Calculated properties

CuAg$_9$ (110) (space group P4/m, #83), thickness t = 4.5 Å | r²SCAN (remark: doubtful: the k-mesh, or the interpolation on it, may be too coarse) | WF: 4.07 eV
Ni$_4$Co (110) (space group I4/m, #87), thickness t = 11.6 Å | TM | WF: 4.49 eV
AuNb$_2$ (100) (space group P4/nmm, #129), thickness t = 10.1 Å | r²SCAN | WF: 3.75 eV
Al$_3$IrLa (100) (space group I4mm, #107), thickness t = 8.6 Å | vdW-DF-C09 | WF: 3.58 eV